First-principles data

* In4GaPSb4 in R3m: PET-OMAD-S (machine-learned potential) ΔEf -0.07 eV/atom
* magnesium copper indium sulfide Mg2CuInS4 in I-42m: GGA-PBEsol ΔEf -0.96 eV/atom
* V2MnFe in Fm-3m: GGA-PBEsol ΔEf -0.24 eV/atom
* BiSF in Pnma: HSE06+D3(BJ) ΔEf -1.39 eV/atom
* AgY2AsTe2 in I-4m2: HSE06 ΔEf -1.05 eV/atom
* silver mercury gallium sulfide AgHg2GaS4 in I-42m: LDA (remark: doubtful: it includes the strain energy of another functional's geometry) ΔEf -0.41 eV/atom
* SrV2PdO8 in P-3: vdW-DF-cx ΔEf -2.23 eV/atom
* ordered Zn0.25Hg0.75Se in R3m: r²SCAN ΔEf -0.38 eV/atom